* gas-phase reaction AlH2(NH2) → AlH + NH3: CCSD(T)//PBE0-D3(BJ) (remark: not checked against measurements) reaction enthalpy at 298 K 211.2 kJ/mol
* gas-phase reaction Al(CH3CH(CH3)O)(CH3)2 + cyclo[OSiH2OSiH2OSiH2OSiH2] → Al(OSiH2OSiH2OSiH2OSiH2CH3)(CH3CH(CH3)O)(CH3), second reactant: a molecular model of a siloxane ring of four Si; surface modeled: silica: PW6B95-D3(BJ)//ωB97X-D3(BJ) (remark: not checked against measurements; the new group bends back onto the metal, which a surface may not allow) reaction enthalpy at 298 K -144.5 kJ/mol
* gas-phase reaction SbH2(NEt2) → SbH2(NHEt) + C2H4: ωB97M(2)//PBE0-D3(BJ) (remark: not checked against measurements) reaction enthalpy at 298 K 73.8 kJ/mol
* the gas-phase reaction ZnMe(NMe2) → ZnHMe + MeN=CH2: ωB97M-V//PBE0-D3(BJ) (remark: not checked against measurements) reaction enthalpy at 298 K 99.0 kJ/mol, Gibbs energy of reaction at 298 K and 1 bar 57 kJ/mol, Gibbs energy of reaction at 500 K and 1 bar 26 kJ/mol, Gibbs energy of reaction at 700 K and 1 bar -5 kJ/mol
* gas-phase reaction SiH2Me2 + H2O → SiH2Me(OH) + CH4: r2SCAN-D4//PBE0-D3(BJ) reaction enthalpy at 298 K -96.6 kJ/mol
* the gas-phase reaction SnH3(OMe) → SnH2 + MeOH: ωB97M-V//PBE0-D3(BJ) (remark: not checked against measurements) reaction enthalpy at 298 K 91.1 kJ/mol, Gibbs energy of reaction at 298 K and 1 bar 48 kJ/mol, Gibbs energy of reaction at 500 K and 1 bar 18 kJ/mol, Gibbs energy of reaction at 700 K and 1 bar -11 kJ/mol
* the gas-phase reaction Ir(hfac)3 + H2O → Ir(OH)(hfac)2 + Hhfac, hfac: hexafluoroacetylacetonato: ωB97M-V//PBE0-D3(BJ) (remark: not checked against measurements) reaction enthalpy at 298 K 188.4 kJ/mol, Gibbs energy of reaction at 298 K and 1 bar 165 kJ/mol, Gibbs energy of reaction at 500 K and 1 bar 147 kJ/mol, Gibbs energy of reaction at 700 K and 1 bar 130 kJ/mol
* the gas-phase reaction IrCp(C2H4)2 + NH3 → Ir(NH2)(C2H4)2 + CpH: CCSD(T)//PBE0-D3(BJ) (remark: not checked against measurements) reaction enthalpy at 298 K 221.4 kJ/mol
* gas-phase reaction Ge(OMe)2 → GeH(OMe) + HCHO: PBE0-D3(BJ) (remark: not checked against measurements) reaction enthalpy at 298 K 198.5 kJ/mol, reaction entropy at 298 K and 1 bar 147 J/(mol K)
* gas-phase reaction In(NEtMe)3 + H2O → In(NEtMe)2(OH) + HNEtMe: PBE0-D3(BJ) (remark: not checked against measurements) reaction enthalpy at 298 K -23.1 kJ/mol, reaction entropy at 298 K and 1 bar 40 J/(mol K)
* gas-phase reaction Mo(OtBu)4 → Mo(OH)(OtBu)3 + Me2C=CH2: ωB97M-V//PBE0-D3(BJ) (remark: not checked against measurements; a ground state's spin is unsure) reaction enthalpy at 298 K 69.7 kJ/mol, Gibbs energy of reaction at 298 K and 1 bar 8 kJ/mol, Gibbs energy of reaction at 500 K and 1 bar -35 kJ/mol, Gibbs energy of reaction at 700 K and 1 bar -78 kJ/mol
* abstraction reaction RuOF₄ + SiCl₃ → RuOF₃ + SiCl₃F in the gas phase: CCSD(T)//ωB97X-D3(BJ) (remark: the same calculation in ωB97M-V missed its lab check on transition metals' reaction enthalpies) reaction enthalpy at 298 K -360.3 kJ/mol
* gas-phase reaction CuCl → Cu + Cl: ωB97M-V//PBE0-D3(BJ) in PySCF reaction enthalpy at 298 K 370.5 kJ/mol
* gas-phase reaction cyclo[CHCHCHCHCHCHCHCH] → cyclo[CCHCHCCHCHCHCH] + H2: CCSD(T)//PBE0-D3(BJ) (remark: not checked against measurements) reaction enthalpy at 298 K 282.4 kJ/mol
* the gas-phase reaction PH2(tBu) → PH3 + Me2C=CH2: r2SCAN-D4//PBE0-D3(BJ) (remark: not checked against measurements) reaction enthalpy at 298 K 82.9 kJ/mol
* gas-phase reaction Ge(iBu)Cl3 → GeHCl3 + Me2C=CH2: CCSD(T)//PBE0-D3(BJ) (remark: not checked against measurements) reaction enthalpy at 298 K 124.4 kJ/mol
* gas-phase reaction SiCl2I2 → SiCl2I + I: rev-vdW-DF2//PBE0-D3(BJ) reaction enthalpy at 298 K 270.0 kJ/mol
* gas-phase reaction La(OtBu)3 + NH3 → La(NH2)(OtBu)2 + tBuOH: CCSD(T)//PBE0-D3(BJ) (remark: not checked against measurements) reaction enthalpy at 298 K 91.8 kJ/mol
* abstraction reaction WCl₆ + SiCl₃ → WCl₅ + SiCl₄ in the gas phase: CCSD(T)//ωB97X-D3(BJ) (remark: the same calculation in ωB97M-V missed its lab check on transition metals' reaction enthalpies; strong spin-orbit coupling is left out) reaction enthalpy at 298 K -247.2 kJ/mol
* gas-phase reaction Al(CH2CHCH2)(N(CH3)2)2 → Al(CH2CHCH)(N(CH3)2) + HN(CH3)2: CCSD(T)//PBE0-D3(BJ) (remark: not checked against measurements) reaction enthalpy at 298 K 166.2 kJ/mol
* the gas-phase reaction Al(CH3CH(CH2)CH3)2(N(CH3)2) → Al(CH3CH(CH2)CH3)(N(CH3)2) + CH3CH(CH2)CH3: CCSD(T)//PBE0-D3(BJ) (remark: not checked against measurements) reaction enthalpy at 298 K 331.5 kJ/mol
* gas-phase formation of BBr₂CH₃ and Al(CH₃)₂Br from BBr₃ and Al(CH₃)₃ via ligand exchange: CCSD(T)//ωB97X-D3(BJ) (remark: not checked against measurements) reaction enthalpy at 298 K -123.4 kJ/mol
* gas-phase reaction Zn(OtBu)2 + HF → ZnF(OtBu) + tBuOH: r2SCAN-D4//PBE0-D3(BJ) (remark: not checked against measurements) reaction enthalpy at 298 K -29.1 kJ/mol
* bimolecular gas-phase insertion step SiH₂ + ZrCl₄ → Zr(SiH₂Cl)Cl₃: r2SCAN-D4//ωB97X-D3(BJ) (remark: the same calculation in ωB97M-V missed its lab check on transition metals' reaction enthalpies; the bond is only partly broken in the product) reaction enthalpy at 298 K -146.1 kJ/mol